First-principles data

With rev-vdW-DF2, we obtain for an ordered monolayer of the phosphonic acid C4H11O3P (R-PO(OH)2 → RPO3H* + ½ H2, R = butyl) on bare CoSi2(111), ending in a Si-Co-Si trilayer (4.1 molecules per nm², 2 per cell) (remark: this kind of calculation missed its lab check; such changes were mostly too negative; a packing that reacted further is lower, so the layer may not last) a work-function modification Δϕ due to the coating of -1.88 eV.
Calculations on an ordered monolayer of the phosphonic acid C6H7O3P (R-PO(OH)2 → RPO3H* + ½ H2, R = phenyl) on adsorbate-free Pd(111) surface (2-molecule cell, 3.81 molecules/nm²) with rev-vdW-DF2 (remark: this kind of calculation missed its lab check; r2SCAN+rVV10's magnetism here may be an artefact; such changes were mostly too negative) yield a work-function modification Δϕ due to the coating of -1.34 eV.
Calculations on an ordered monolayer of the carboxylic acid C12H25NO2 (R-COOH → RCOO* + ½ H2, R = 11-aminoundecyl) on bare Ru(0001) (4.54 molecules per nm², 2 per cell) with rev-vdW-DF2 (remark: this kind of calculation missed its lab check; such changes were mostly too negative) yield a work-function modification Δϕ due to the coating of -2.45 eV.
With BEEF-vdW on rev-vdW-DF2 geometries, we obtain for an ordered monolayer of the carboxylic acid C13H26O2 (R-COOH → RCOO* + H*, R = dodecyl, H* on a surface anion) on unmodified RuO2 (110) surface (2-molecule cell, 3.4 molecules/nm²) (remark: this kind of calculation missed its lab check; r2SCAN+rVV10's magnetism here may be an artefact; such changes were mostly too negative; without spin, though the layer may be magnetic) a work-function modification Δϕ due to the coating of -0.74 eV.
Calculations on an ordered monolayer of the thiol C12H10S (R-SH → RS* + H*, R = biphenyl-4-yl, H* on a surface anion) on clean rutile TiO2(110) (2-molecule cell, 5.23 molecules/nm²) with r2SCAN+rVV10 on rev-vdW-DF2 geometries (remark: this kind of calculation missed its lab check; sensitive to the slab's thickness; such changes were mostly too negative; not every molecule is bonded to the surface; protons moved, so the layer isn't quite the equation's product; may be far off, as the layer closes the slab's gap) yield a work function change upon coating (vacuum level shift, no band bending) of -0.71 eV.
Calculations on an ordered monolayer of the sulfonic acid C12H26O3S (R-SO3H → RSO3* + H*, R = dodecyl, H* on a surface anion) on bare monoclinic ZrO2(001) (2.48 molecules per nm², 2 per cell) with BEEF-vdW on rev-vdW-DF2 geometries (remark: this kind of calculation missed its lab check; such changes were mostly too negative; the surface may rebuild to a lower form; includes a rearrangement of the surface) yield a work function change upon coating (vacuum level shift, no band bending) of -0.97 eV.
Calculations on an ordered monolayer of the carboxylic acid C12H24O2 (R-COOH → RCOO* + H*, R = undecyl, H* on a surface anion) on clean rutile SnO2(110) (1-molecule cell, 2.33 molecules/nm²) with BEEF-vdW on rev-vdW-DF2 geometries (remark: this kind of calculation missed its lab check; sensitive to the slab's thickness; such changes were mostly too negative) yield a work function change upon coating (vacuum level shift, no band bending) of -1.92 eV.
Calculations on an ordered monolayer of the phosphonic acid C11H25O4P (R-PO(OH)2 → RPO3H* + ½ H2, R = 11-hydroxyundecyl) on adsorbate-free Al(111) surface (1-molecule cell, 3.63 molecules/nm²) with r2SCAN+rVV10 on rev-vdW-DF2 geometries (remark: this kind of calculation missed its lab check; such changes were mostly too negative; a thicker slab binds a little more weakly) yield a work-function modification Δϕ due to the coating of -0.93 eV.
With r2SCAN+rVV10 on rev-vdW-DF2 geometries, we obtain for an ordered monolayer of the amine C10H6F17N (R-NH2 → RNH2*, R = 1H,1H,2H,2H-perfluorodecyl) on clean β-Ga2O3 (010) surface (2-molecule cell, 2.91 molecules/nm²) (remark: this kind of calculation missed its lab check; such changes were mostly too negative) a work function change upon coating (vacuum level shift, no band bending) of -1.35 eV.
With r2SCAN+rVV10 on rev-vdW-DF2 geometries, we obtain for an ordered monolayer of the phosphonic acid C4H11O3P (R-PO(OH)2 → RPO3H* + ½ H2, R = butyl) on adsorbate-free Cu(110) surface (2-molecule cell, 3.19 molecules/nm²) (remark: this kind of calculation missed its lab check; such changes were mostly too negative; a thicker slab binds a little more weakly) a work-function modification Δϕ due to the coating of -0.94 eV.
With r2SCAN+rVV10 on rev-vdW-DF2 geometries, we obtain for an ordered monolayer of the thiol C18H38S (R-SH → RS* + ½ H2, R = octadecyl) on adsorbate-free Re(0001) surface (1-molecule cell, 3.81 molecules/nm²) (remark: this kind of calculation missed its lab check; such changes were mostly too negative) a work-function modification Δϕ due to the coating of -1.96 eV.
With rev-vdW-DF2, we obtain for an ordered monolayer of the phosphonic acid C11H23O3P (R-PO(OH)2 → RPO3H* + ½ H2, R = undec-10-enyl) on unmodified TiN (100) surface (1-molecule cell, 3.74 molecules/nm²) (remark: this kind of calculation missed its lab check; such changes were mostly too negative) a work-function modification Δϕ due to the coating of 0.67 eV.
Calculations on an ordered monolayer of the phosphonic acid C11H25O4P (R-PO(OH)2 → RPO3H* + H*, R = 11-hydroxyundecyl, H* on a surface anion) on unmodified AlN (10-10) surface (1-molecule cell, 3.24 molecules/nm²) with BEEF-vdW on rev-vdW-DF2 geometries (remark: this kind of calculation missed its lab check; such changes were mostly too negative; protons moved, so the layer isn't quite the equation's product) yield a work function change upon coating (vacuum level shift, no band bending) of 1.45 eV.
With optB88-vdW on rev-vdW-DF2 geometries, we obtain for an ordered monolayer of the sulfonic acid C18H38O3S (R-SO3H → RSO3* + ½ H2, R = octadecyl) on adsorbate-free Au(111) surface (2-molecule cell, 3.92 molecules/nm²) (remark: this kind of calculation missed its lab check; such changes were mostly too negative; noisy by about 0.05 eV; without the herringbone reconstruction) a work-function modification Δϕ due to the coating of -0.07 eV.
Calculations on an ordered monolayer of the carboxylic acid C12H24O3 (R-COOH → RCOO* + H*, R = 11-hydroxyundecyl, H* on a surface anion) on clean wz-ZnO(10-10) surface (3-molecule cell, 4.47 molecules/nm²) with r2SCAN+rVV10 on rev-vdW-DF2 geometries (remark: this kind of calculation missed its lab check; such changes were mostly too negative) yield a work function change upon coating (vacuum level shift, no band bending) of -0.83 eV.
With r2SCAN+rVV10 on rev-vdW-DF2 geometries, we obtain for an ordered monolayer of the thiol C18H38S (R-SH → RS* + ½ H2, R = octadecyl) on adsorbate-free Nb(110) surface (1-molecule cell, 4.34 molecules/nm²) (remark: this kind of calculation missed its lab check; such changes were mostly too negative) a work-function modification Δϕ due to the coating of -2.28 eV.
With rev-vdW-DF2, we obtain for an ordered monolayer of the sulfonic acid C12H26O3S (R-SO3H → RSO3* + ½ H2, R = dodecyl) on adsorbate-free Pt(111) surface (1-molecule cell, 5 molecules/nm²) (remark: this kind of calculation missed its lab check; such changes were mostly too negative; includes a rearrangement of the surface) a work-function modification Δϕ due to the coating of -2.48 eV.
With BEEF-vdW on rev-vdW-DF2 geometries, we obtain for an ordered monolayer of the alcohol C4H10O (R-OH → RO* + ½ H2, R = butyl) on adsorbate-free Ir(111) surface (2-molecule cell, 4.49 molecules/nm²) (remark: this kind of calculation missed its lab check; such changes were mostly too negative) a work-function modification Δϕ due to the coating of -1.07 eV.
Calculations on an ordered monolayer of the amine C10H6F17N (R-NH2 → RNH2*, R = 1H,1H,2H,2H-perfluorodecyl) on bare Ta(110) (3.72 molecules per nm², 2 per cell) with BEEF-vdW on rev-vdW-DF2 geometries (remark: this kind of calculation missed its lab check; such changes were mostly too negative) yield a work-function modification Δϕ due to the coating of -1.18 eV.
Calculations on an ordered monolayer of the sulfonic acid C6H6O3S (R-SO3H → RSO3* + H*, R = phenyl, H* on a surface anion) on clean rutile GeO2(110) (2-molecule cell, 3.74 molecules/nm²) with rev-vdW-DF2 (remark: this kind of calculation missed its lab check; sensitive to the slab's thickness; such changes were mostly too negative) yield a work function change upon coating (vacuum level shift, no band bending) of -2.44 eV.
Calculations on an ordered monolayer of the thiol C12H23F3S (R-SH → RS* + ½ H2, R = 12,12,12-trifluorododecyl) on adsorbate-free Ag(111) surface (1-molecule cell, 4.63 molecules/nm²) with r2SCAN+rVV10 on rev-vdW-DF2 geometries (remark: this kind of calculation missed its lab check; without the metal adatoms that real thiolates bind; such changes were mostly too negative) yield a work-function modification Δϕ due to the coating of 0.70 eV.
Calculations on an ordered monolayer of the alcohol C10H5F17O (R-OH → RO* + H*, R = 1H,1H,2H,2H-perfluorodecyl, H* on a surface anion) on bare tetragonal SrTiO3(001), SrO-ended (2-molecule cell, 2.2 molecules/nm²) with optB88-vdW on rev-vdW-DF2 geometries (remark: this kind of calculation missed its lab check; such changes were mostly too negative) yield a work function change upon coating (vacuum level shift, no band bending) of 1.47 eV.
With optB88-vdW on rev-vdW-DF2 geometries, we obtain for an ordered monolayer of the alkene C13H24 (Ge-H* + R-CH=CH2 → Ge-CH2CH2R*, R = undec-10-enyl) on H-passivated Ge(100)-2×1 surface with H–Ge–Ge–H dimers (1-molecule cell, 3.13 molecules/nm²) (remark: this kind of calculation missed its lab check; such changes were mostly too negative) a work function change upon coating (vacuum level shift, no band bending) of -0.53 eV.
With optB88-vdW on rev-vdW-DF2 geometries, we obtain for an ordered monolayer of the phosphonic acid C12H24F3O3P (R-PO(OH)2 → RPO3H* + ½ H2, R = 12,12,12-trifluorododecyl) on adsorbate-free Ni(111) surface (1-molecule cell, 4.81 molecules/nm²) (remark: this kind of calculation missed its lab check; such changes were mostly too negative; noisy by about 0.05 eV) a work-function modification Δϕ due to the coating of 0.74 eV.